DFT results

SevenNet-l3i5+D3(BJ) (machine-learned potential) run on triclinic ordered Si2.75Ge0.25N4 (P1, #1), uniaxially strained by -1% along [001] finished: elastic strain energy = 1.047 meV per atom, uniaxial stress (tension positive) = -3.169 GPa
DFT-r2SCAN run on trigonal AlGa5Sb6 (P3m1, #156), at 4.5 GPa finished: calculated smallest direct gap = 0.850 eV
SCAN run on cubic MnO8Pd6 (Fm-3m, #225) (remark: doubtful: it includes the strain energy of another functional's geometry) finished: E_form = -0.55 eV atom⁻¹
AM05 run on rhombohedral Al3Co (R-3m, #166) finished: mean density of states in a window of roughly ±0.2 eV centred on EF = 0.529 states/eV per atom, avg. Fermi velocity vF = 4.809 10⁵ m/s, spin polarization near the Fermi level = -16.15 %, highest spin magnetic moment among all atomic sites = 0.401 Bohr magnetons